Q: What does LDA give for a two-dimensional structure of Mo2SeS3 (uniaxial strain of +2.4% parallel to the shortest primitive vector, no Poisson relaxation)?
A: The calculated band gap is 1.54 eV.

Task: estimate the PBEsol result for Al4ZnMgO8 (No. 216).
Answer: calculated band gap 4.42 eV

Task: estimate the GW (G₀W₀@PBE) result for HP3-silicon disulfide ((001) plane strained biaxially by +0.75%).
Answer: calculated band gap 4.13 eV

Q: What does WC give for NbTaAlYO8 (No. 3) (uniaxial [010] strain of +2%)?
A: The calculated band gap is 3.32 eV.